Simulation summary

amorphous form of InGaZnO4, O atom (bonded to 2 In and 1 Ga; 3.09 Å from the defect) at an O vacancy holding one H (charge -1; as H on metal; the missing O was bonded to 1 In, 1 Ga and 1 Zn; nearest metals In at 1.6 Å, Ga at 1.7 Å, Zn at 2.5 Å, Zn at 2.7 Å and Ga at 3.7 Å)
functional: r2SCAN meta-GGA
remark: not checked against measurements; a learned potential made the glass; metals trap two of the electrons, and in HSE06 such forms are almost never as stable as charge +1; without the cell's charged background, about 0.2 eV higher per unit of positive charge; with the core hole its sign may differ
ΔEB(O 1s, initial state) with respect to the pristine-film O average: 0.20 eV
O 1s BE shift (initial state only, same atom, defective minus pristine): -0.22 eV